Computed values

Task: estimate the PET-OMAD-S (machine-learned potential) result for ordered In$_{0.75}$Ga$_{0.25}$Te in Pmmm.
Answer: heat of formation -0.27 eV/atom

Task: estimate the HSE result for As$_{2}$Ba$_{2}$CuLi in P-6m2 (remark: doubtful: it includes the strain energy of another functional's geometry).
Answer: heat of formation -1.02 eV/atom